DFT results

Task: estimate the r2SCAN+rVV10 shifted to the HSE06 gap result for FrSb₂ (C2/m).
Answer: refractive index at 589 nm for light polarized at 22° to a 3.03, n(589 nm) at 38° from c 3.80 and refractive index for 589 nm light polarised parallel to the b-axis 4.63

Task: estimate the r2SCAN+rVV10 result for CuSrBaSi (R3m).
Answer: electric field gradient Vzz at Si -0.62 ×10²¹ V/m² and ηQ(Si) 0.00

Q: What does r2SCAN give for Y2Pd5Cu (Pbam)?
A: The DOS(EF) is 0.17 per eV per atom.

Task: estimate the r2SCAN result for PtSrGe₂ (R-3m).
Answer: reflectivity for light of wavelength 450 nm 37 %, reflectivity for light of wavelength 550 nm 42 %, reflectivity for light of wavelength 633 nm 47 % and reflectivity for light of wavelength 650 nm 47 %

Task: estimate the r2SCAN+U result for V₂ScO₄ (I4₁/amd).
Answer: interband contribution to ε2 at 0.5 eV 0.07, interband contribution to ε2 at 0.75 eV 0.03, interband contribution to ε2 at 1 eV 0.40, interband contribution to ε2 at 1.25 eV 0.22, interband contribution to ε2 at 1.5 eV 0.10 and interband contribution to ε2 at 2 eV 0.05

Task: estimate the r2SCAN result for AlFe₂Si (P4/mmm).
Answer: ħω_p (intraband, unscreened) 5.27 eV, solar absorptance αs (opaque) 49 %, daylight transmission at 10 nm thickness 26 % and average imaginary part of the interband relative permittivity (800–2500 nm) 5.7

Task: estimate the r2SCAN result for CdRbCs₂F₆ (Fm-3m).
Answer: calculated E_gap 0.00 eV

Q: What does r2SCAN give for Cu₄Ca₃Si₄ (Immm)?
A: The ΔEf is -0.36 eV atom⁻¹.

Q: What does r2SCAN give for RhPdAgO₄ (Imma)?
A: The C11 is 221 GPa, the C12 is 131 GPa, the C13 is 147 GPa, the C22 is 210 GPa, the C23 is 152 GPa and the C33 is 190 GPa.

Q: What does r2SCAN give for Al₂CaLi₂Ge₂ (R-3m)?
A: The calculated E_gap is 0.00 eV.

Task: estimate the r2SCAN result for BiIn₃Au₄Sr₂ (P-4m2).
Answer: interband contribution to ε2 at 0.5 eV 92, interband contribution to ε2 at 0.75 eV 53, interband contribution to ε2 at 1 eV 34, interband contribution to ε2 at 1.25 eV 25, interband contribution to ε2 at 1.5 eV 20 and interband contribution to ε2 at 2 eV 13

Q: What does r2SCAN give for Ir₃FeCa₂Si₄ (P-4m2)?
A: The highest spin moment in any atom-centred sphere is 2.07 Bohr magnetons.